{"formula": "the reaction CH3CH2CH2C* → CH3CH2CHC* + H* on Si/Ti-terminated C54-TiSi2(131) (axes a < b < c)", "xc": "RPBE//rev-vdW-DF2", "activation barrier from the adsorbed reactant [eV]": 0.56}
{"formula": "formation of OOH* and H* from H2O2* on the Mo(110) slab with EtCp preadsorbed at a surface density of 2.3 nm⁻²", "case": "1.75 nm² cell", "xc": "r2SCAN+rVV10//rev-vdW-DF2", "remark": "the same calculation in rev-vdW-DF2 missed its lab check on clean surfaces' barriers; an adsorbed state may be short-lived; only an estimate, as no saddle converged; the top lies below the separated reactants or products", "activation barrier from the adsorbed reactant [eV]": -0.12}
{"formula": "the reaction Rh(CH2CHCHCH2)(Cp)* → Rh(cyclo[CCHCHCHCH])(CH2CHCHCH2)* + H* on Rh(111) precovered with 12.7 H per nm²", "case": "1.57 nm² cell", "xc": "rev-vdW-DF2", "remark": "this method missed its lab check on clean surfaces' barriers; an adsorbate's ring lies on the surface, and has nearly left its metal; an adsorbed state may be short-lived; the barrier may be too high, as the path starts above the reactants' lowest state", "activation barrier from the adsorbed reactant [eV]": 1.47}
{"formula": "reaction AlH3(N(CH3)3)* → AlH3* + N(CH3)3* on Al-terminated γ-TiAl(110) precovered with 8.8 CH3 per nm²", "case": "1.37 nm² cell", "xc": "rev-vdW-DF2", "remark": "this method missed its lab check on clean surfaces' barriers; the surface itself rearranges; the layer rearranges into a lower form than its reference; it may split as it lands; counts from the reactant's rearranged layer; the search may have missed a lower arrangement of the layer; may include a further rebuilding of the surface; the layer is metastable; only an estimate, as no saddle converged", "activation barrier from the adsorbed reactant [eV]": 0.65}
{"formula": "the reaction SiH3Cl* → SiH3* + Cl* on Si-terminated tetragonal WSi2(112) precovered with 12.9 O per nm²", "case": "1.24 nm² cell", "xc": "RPBE//rev-vdW-DF2", "remark": "the surface itself rearranges; it may split as it lands; may include a further rebuilding of the surface; the reactant is unbound in this method, so this means little", "activation barrier from the adsorbed reactant [eV]": 1.94}
{"formula": "N2H4* dissociation to NH2NH* + H* on NH/Ru(10-15) with 8.9 NH species/nm²", "case": "1.35 nm² cell", "xc": "RPBE//rev-vdW-DF2", "activation barrier from the adsorbed reactant [eV]": 1.06, "reverse activation barrier from the separately adsorbed products [eV]": 0.66, "energy of the transition state less that on the clean surface, both relative to the gas [eV]": 1.43}
{"formula": "the reaction Si2Cl6* → 2 SiCl3* on Co/Si-terminated CoSi(100) precovered with 0.6 iPr-dad per nm²", "case": "1.56 nm² cell, iPr-dad: 1,4-diisopropyl-1,4-diazabutadiene", "xc": "optB88-vdW//rev-vdW-DF2", "remark": "the same calculation in rev-vdW-DF2 missed its lab check on clean surfaces' barriers; an adsorbed state may be short-lived; the saddle is mainly another motion than the bond's breaking; further bonds break past the saddle", "activation barrier from the adsorbed reactant [eV]": 0.21}
{"formula": "the reaction Ru(CO)4* → Ru(CO)3* + CO* on Al-terminated RuAl(100) precovered with 14.9 Al per nm²", "case": "1.07 nm² cell", "xc": "RPBE//rev-vdW-DF2", "remark": "the layer is metastable; the top lies below the separated reactants or products", "activation barrier from the adsorbed reactant [eV]": -0.01, "energy of the transition state relative to the gas-phase reactant [eV]": -1.45}
{"formula": "reaction Sc(cyclo[C(CH2)CHCHCHCH])(MeCp)* → Sc(MeCp)* + cyclo[C(CH2)CHCHCHCH]* on Sc/Si-terminated ScSi(010) (axes c < a < b)", "xc": "RPBE//rev-vdW-DF2", "remark": "DFT didn't follow the whole path", "activation barrier from the adsorbed reactant [eV]": 1.44}
{"formula": "the reaction CHNH2* → CNH2* + H* on Al-terminated NiAl(100)", "xc": "optB88-vdW//rev-vdW-DF2", "remark": "the same calculation in rev-vdW-DF2 missed its lab check", "activation barrier from the adsorbed reactant [eV]": 1.42}
{"formula": "the reaction Co(CH2CHCH2)(CO)3* → Co(CH2CHCH)(CO)3* + H* on Si-terminated CoSi2(111) precovered with 6.1 Co per nm²", "case": "1.49 nm² cell", "xc": "RPBE//rev-vdW-DF2", "remark": "a bond is so stretched that an adsorbate may be little more than its pieces; further bonds break past the saddle", "activation barrier from the adsorbed reactant [eV]": 1.45}
{"formula": "dissociation of adsorbed IrF6 into adsorbed IrF5 and F on Zn-precovered Ir(111) (15.5 Zn atoms per nm²)", "case": "1.03 nm² cell", "xc": "RPBE//rev-vdW-DF2", "activation barrier from the adsorbed reactant [eV]": 0.14, "energy of the transition state relative to the gas-phase reactant [eV]": -1.99}
{"formula": "the reaction Al(C2H5)3Cl* → Al(C2H5)2Cl* + C2H5* on Al/Cu-terminated η2-CuAl(001) (axes b < c < a)", "xc": "rev-vdW-DF2", "remark": "this method missed its lab check", "activation barrier from the adsorbed reactant [eV]": 0.46}
{"formula": "reaction SiIOCH3* → SiOCH3* + I* on Si-terminated ZrSi2(021) (axes c < a < b)", "xc": "optB88-vdW//rev-vdW-DF2", "remark": "the same calculation in rev-vdW-DF2 missed its lab check", "activation barrier from the adsorbed reactant [eV]": 0.22}
{"formula": "Al(CH3)F(ads) → AlF(ads) + CH3(ads) on Al-terminated ZrAl3-type ZrAl3(110)", "xc": "rev-vdW-DF2", "remark": "this method missed its lab check; the top lies below the separated reactants or products", "activation barrier from the adsorbed reactant [eV]": 0.52}
{"formula": "CH3CCHC* → CH2CCHC* + H* step on the (101) face of Al/Cu-terminated θ-CuAl2", "xc": "r2SCAN+rVV10//rev-vdW-DF2", "remark": "the same calculation in rev-vdW-DF2 missed its lab check", "activation barrier from the adsorbed reactant [eV]": 1.39}
{"formula": "the reaction CHC* → C2* + H* on Si/Ti-terminated Ti5Si3(0001)", "xc": "RPBE//rev-vdW-DF2", "remark": "the program warned about an electronic state", "activation barrier from the adsorbed reactant [eV]": 1.42}
{"formula": "reaction Al(CH3CH(CH2)CH3)2(iPr-amd)* → Al(CH3CH(CH2)CH3)(iPr-amd)* + CH3CH(CH2)CH3* on Al-terminated Ni2Al3(10-11)", "case": "iPr-amd: N,N'-diisopropylacetamidinate", "xc": "rev-vdW-DF2", "remark": "this method missed its lab check", "activation barrier from the adsorbed reactant [eV]": 0.64, "energy of the transition state relative to the gas-phase reactant [eV]": -1.00}
{"formula": "surface step Mo(C6H6)2* → Mo(C6H6)* + C6H6* on Si-terminated tetragonal MoSi2(112) with a preadsorbed Mo coverage of 19.4 nm⁻²", "case": "1.65 nm² cell", "xc": "RPBE//rev-vdW-DF2", "remark": "the surface itself rearranges; an adsorbed state may be short-lived; the barrier may be far too high, as the path may not begin at the reactant's lowest pose; only an estimate, as no saddle converged", "activation barrier from the adsorbed reactant [eV]": 1.84}
{"formula": "the reaction SiH4* → SiH3* + H* on Ni-terminated δ-Ni2Si(100) (axes b < a < c) precovered with 2.9 PF3 per nm²", "case": "1.05 nm² cell", "xc": "optB88-vdW//rev-vdW-DF2", "remark": "the same calculation in rev-vdW-DF2 missed its lab check on clean surfaces' barriers", "activation barrier from the adsorbed reactant [eV]": 0.03, "energy of the transition state relative to the gas-phase reactant [eV]": -1.52, "energy of the transition state less that on the clean surface, both relative to the gas [eV]": -0.07}
{"formula": "reaction Ni(CH2CHCH2)(Cp)* → Ni(CH2CHCH)(Cp)* + H* on Ni/Si-terminated NiSi(111) precovered with 5.2 Cl per nm²", "case": "1.16 nm² cell", "xc": "optB88-vdW//rev-vdW-DF2", "remark": "the same calculation in rev-vdW-DF2 missed its lab check on clean surfaces' barriers; the layer rearranges into a higher form than its reference, and a lower one may exist; the search may have missed a lower arrangement of the layer; the barrier may be too low, as DFT didn't follow the whole path", "activation barrier from the adsorbed reactant [eV]": 0.75}
{"formula": "the reaction Si2H6* → 2 SiH3* on Si-terminated Mo3Si(110) precovered with 8.9 Si per nm²", "case": "1.35 nm² cell", "xc": "RPBE//rev-vdW-DF2", "remark": "the reactant is unbound in this method, so this means little", "activation barrier from the adsorbed reactant [eV]": 0.85}
{"formula": "the reaction Hf(MeCp)* → Hf(cyclo[C(CH2)CHCHCHCH])* + H* on Hf/N-terminated HfN(100)", "xc": "r2SCAN+rVV10//rev-vdW-DF2", "remark": "the same calculation in rev-vdW-DF2 missed its lab check; the barrier may be too low, as DFT didn't follow the whole path", "activation barrier from the adsorbed reactant [eV]": 0.92}
{"formula": "reaction TaH2(NH2)Cp2* → TaH(NH2)Cp2* + H* on N-terminated ε-TaN(10-11)", "xc": "optB88-vdW//rev-vdW-DF2", "remark": "the same calculation in rev-vdW-DF2 missed its lab check; an H atom lies under the surface at this top, so a lower path may exist", "activation barrier from the adsorbed reactant [eV]": 0.74}